Calculated properties

Task: estimate the GGA-PBEsol result for AgAt$_{4}$In (I$\bar{4}$) (+1.6% (001) biaxial strain, out-of-plane dimension fixed) (remark: doubtful).
Answer: average ε$_{∞}$ 6.112 and long-wavelength index of refraction (isotropic average) 2.472

Task: estimate the r²SCAN result for CaGe$_{6}$Pt$_{2}$Sr (Amm2).
Answer: volume 20.2 A^3/atom